compound	system	theory	remark	largest surface-ward force on the departing fragment [eV/Å]	fragment rise at F_max [Å]
monolayer of MoS2 with S replaced by O at 2.9 per nm²	recoil ejection of MoO from the surface, E_kick = 19.29 eV away from the surface along its normal, on MoO as a whole incl. bridging ligands, single run, 4 Mo-S, 1 Mo-O and 2 O-Mo anchoring bonds, Mo 1.66 Å below the topmost atom, 1.40 nm² cell, 0 K, fragment tracked as kicked atoms with attached ligands, dissociated ones removed	r2SCAN molecular dynamics	-	12.25	0.69
initially bare Al(111), then modified (added H: 10.9 per nm²)	recoil ejection of AlH from the surface, kick along the outward normal to the group AlH as a whole, which has 3 Al-Al and 3 Al-H bonds to the surface and whose Al lies 1.58 Å below the highest atom, 0.83 nm² cell at 0 K, one trajectory after a recoil of 4.123 eV, the departing fragment being the kicked atoms with any ligands that hung on them, less any that have broken away	r2SCAN molecular dynamics	the fragment may still share charge with the slab where its flight was stopped	3.11	1.15
initially bare Cu(111), then modified (added H: 1.5 per nm²)	recoil ejection of Cu from the surface, kick along the outward normal to the Cu atom, which has 9 Cu-Cu and 1 Cu-H bonds to the surface and lies 0.96 Å below the highest atom, 0.66 nm² cell at 0 K, one trajectory after a recoil of 4.851 eV, the departing fragment being the kicked atoms with any ligands that hung on them, less any that have broken away	r2SCAN molecular dynamics	-	1.85	2.14
hydroxylated monoclinic HfO2(001), with 7.6 bridging OH per nm², then modified (OH replaced by Br: 5.7 per nm²)	recoil ejection of HfBr from the surface, E_kick = 15.82 eV away from the surface along its normal, on HfBr as a whole incl. bridging ligands, single run, 4 Hf-O, 1 Hf-Br and 1 Br-Hf anchoring bonds, Hf 2.67 Å below the topmost atom, 1.06 nm² cell, 0 K, fragment tracked as kicked atoms with attached ligands, dissociated ones removed	r2SCAN molecular dynamics	may be off, as the trajectory didn't conserve energy well	6.34	0.83